{"formula": "In2NP", "sg": "P3m1", "case": "P3m1 order with 50% unlike pairs", "xc": "RPA@r²SCAN", "configurational energy relative to the ordered P3m1 structure containing 25% unlike pairs [meV per atom]": 19.68}
{"formula": "ScSiO", "sg": "R-3m", "case": "on the lattice of YSiO", "xc": "r2SCAN", "remark": "doubtful: the gap is so narrow that the bands may be inverted", "harmonic average of the effective mass of holes over crystal directions [m₀]": 0.763}
{"formula": "BaRhIrSi2", "sg": "I-4m2", "xc": "PBEsol", "volume per atom [Å^3/atom]": 20}
{"formula": "InHBr2", "sg": "I4/mcm", "xc": "HSE06", "calculated smallest direct gap [eV]": 2.295, "shear modulus (VRH average) [GPa]": 5.57, "Young's modulus E in the Hill approximation [GPa]": 14.71, "second-order elastic constant C11 [GPa]": 24.89, "second-order elastic constant C12 [GPa]": 14.72, "second-order elastic constant C13 [GPa]": 9.91}
{"formula": "LaHgSbS", "sg": "R-3m", "case": "-2.4% biaxial strain in the (0001) plane", "xc": "PBEsol", "calculated electronic band gap [eV]": 0.0}
{"formula": "Ni2AgAuSe8", "sg": "C2/m", "xc": "PET-OMat-S (machine-learned potential)", "remark": "without LO-TO splitting", "maximum zone-center phonon frequency (no LO-TO splitting) [1/cm]": 251}
{"formula": "V5Ru3", "sg": "P4/mmm", "xc": "HSE06", "formation energy from the elements [eV atom⁻¹]": -0.4}
{"formula": "Nb8CuNi3Ag12", "sg": "R-3m", "xc": "BEEF-vdW", "remark": "doubtful", "volume per atom [Å^3/atom]": 17}